Simulation summary

formula	symmetry	system	method	remark	energy of formation [eV]
β-cobalt	-	neutral Co_i, 27-atom supercell, referenced to the pure elements	MEAM (force field)	-	4.3
In2Ga5P7	Imm2	neutral In vacancy, 28-atom cell, from the pure elements	PBEsol+D3(BJ)	doubtful: it includes the strain energy of another functional's geometry	4.3
Al2CuRh	Pmm2, orthorhombic	neutral V_Rh (site 3 of 3), 24-atom supercell, referenced to the pure elements	SevenNet-l3i5 (machine-learned potential)	doubtful: it relaxed to a cell whose proportions differ from the given one's by over 8%	2.1
Zn2SSe	P3m1, trigonal	neutral V_S (site 1 of 3), 48-atom supercell, referenced to the pure elements	GGA-PBEsol	-	3.7
Ga2TeSe	P6_3mc, hexagonal	neutral V_Te, 32-atom supercell, referenced to the pure elements	SevenNet-l3i5+D3(BJ) (machine-learned potential)	-	2.0
MgGeSSe	R3m	neutral S vacancy, 28-atom cell, from the pure elements	GGA-PBEsol	doubtful: it includes the strain energy of another functional's geometry	2.8
Mo3WSe6Te2	P3m1, trigonal	neutral W_Se (site 2 of 6), 36-atom supercell, referenced to the pure elements	PET-OMat-S (machine-learned potential)	doubtful: it includes the strain energy of another functional's geometry	5.1
Ca4Te3Se	Pm-3m, cubic	neutral V_Se, 32-atom supercell, referenced to the pure elements	GGA-PBEsol	-	4.4
LiAlS2	P3m1	neutral Al vacancy, 36-atom cell, from the pure elements	WC	doubtful: it includes the strain energy of another functional's geometry	3.2
Mo3WSeTe7	P3m1, trigonal	neutral W_Te (site 5 of 7), 36-atom supercell, referenced to the pure elements	PET-OMat-S (machine-learned potential)	doubtful: it includes the strain energy of another functional's geometry	4.4
alpha-cristobalite GeO2	P41212	neutral O interstitial, 24-atom cell, Ge-rich	GGA-PBE	-	4.1
Sn3Si8Ge	P31m	neutral Si vacancy (next to 1 Ge and 3 Sn), 36-atom cell, from the pure elements	LAK	doubtful: it includes the strain energy of another functional's geometry	1.1
NiPtSi2	Pmc2_1, orthorhombic	neutral Pt_i, 32-atom supercell, referenced to the pure elements	GGA-PBEsol	-	0.6
LaYNb2O8	C2	neutral Y interstitial, 24-atom cell, from the pure elements	SevenNet-0 (machine-learned potential)	-	2.1
Ga5AlP2As4	R3	neutral As vacancy (next to 1 Al and 3 Ga), 24-atom cell, from the pure elements	PET-OMat-S (machine-learned potential)	-	3.0
alpha-GeTe	R3m	neutral Ge-on-Te antisite, 32-atom cell, Ge-rich	GGA-PBE	-	1.4
Ge3Si2	Cm	neutral Si vacancy (site 3 of 4), 30-atom cell, Si-rich	LDA	doubtful: it includes the strain energy of another functional's geometry	3.5
InGaO3	R32	neutral H interstitial, 40-atom cell, from the pure elements	SevenNet-0 (machine-learned potential)	-	0.4
MoTaS3Se	P3m1, trigonal	neutral Mo_Ta, 24-atom supercell, referenced to the pure elements	GGA-PBEsol	doubtful: it includes the strain energy of another functional's geometry	0.5
Sn2Co3Ag3	R-3m, rhombohedral	neutral V_Co (11-fold site), 32-atom supercell, referenced to the pure elements	GGA-PBE	-	-0.2
ZrHf3S5Se3	Cm, monoclinic	neutral V_Se (site 1 of 3), 24-atom supercell, referenced to the pure elements	r2SCAN+D3(BJ)-ATM	doubtful: it includes the strain energy of another functional's geometry	3.9
NbMoSSe3	P3m1	neutral Nb vacancy, 24-atom cell, from the pure elements	LDA	doubtful: it includes the strain energy of another functional's geometry	4.9
WMo	Imma	neutral W vacancy, 36-atom cell, W-rich	r²SCAN	-	3.3
ZrTa2C3	P-3m1	neutral Ta-on-Zr antisite, 24-atom cell, from the pure elements	PET-OMat-S (machine-learned potential)	-	0.8
delta′-niobium mononitride	P6_3/mmc, hexagonal	neutral V_N, nitrogen-rich, 36 atoms/cell	r²SCAN	-	3.3
NbMg14Ca	P-6m2, hexagonal	neutral V_Mg (next to 2 Ca and 10 Mg), 48-atom supercell, referenced to the pure elements	PET-MAD-S 1.6 (machine-learned potential)	-	0.7
MoTiC2	R-3m, rhombohedral	neutral Ti_Mo, 28-atom supercell, referenced to the pure elements	SCAN	doubtful: it includes the strain energy of another functional's geometry	-2.2
alpha-molybdenum trichloride	C2/m, monoclinic	neutral V_Mo, chlorine-rich, 32 atoms/cell	PET-OMat-S (machine-learned potential)	doubtful: it includes the strain energy of another functional's geometry	-2.8
Cd3SiO5 (tricadmium silicate)	P4/nmm, tetragonal	neutral V_O (2-fold site), 36-atom supercell, referenced to the pure elements	MACE-MPA-0 (machine-learned potential)	-	4.7
Zn3CdS2Se2	P3m1, trigonal	neutral V_Cd, 32-atom supercell, referenced to the pure elements	PBE+D3(BJ)	doubtful: it includes the strain energy of another functional's geometry	2.2
Fe6PtNi	P4/mmm	neutral Fe vacancy (next to 10 Fe and 4 Pt), 32-atom cell, from the pure elements	GGA-PBE	-	1.7
ZnCd2S3	Cmc2_1, orthorhombic	neutral V_Cd (site 2 of 2), 24-atom supercell, referenced to the pure elements	GGA-PBE	-	3.9